| compound | system | theory | remark | harmonic frequency [cm-1] |
|---|---|---|---|---|
| bare α-quartz SiO2(0001), closed by siloxane bridges | band of the Si-O stretch of O bonded to Hf and Si (one mode per cell) at the reacting site after the step HfCl4 → HfCl3* + Cl*, 1.4 nm² cell | rev-vdW-DF2 | such values missed their lab check in r2SCAN+rVV10; the product may have lower forms | 983 |